Computed values

compound; case; method; remark; Na-N bond length (2 nearest N atoms) [Å]; longitudinal force constant Φ_L(Na–N) for the 2 N atoms nearest to Na [eV/Å²]; Na–N distance (3rd to 4th nearest N atoms) [Å]; radial force constant per pair for the 3rd to 4th shortest Na–N distances [eV/Å²]
β-Si3N4; sodium atom occupying a silicon lattice site (NaSi), q = -3; DFT-HSE06; its small supercell probably lowers the symmetry; 2.05; 8.6; 2.07; 7.8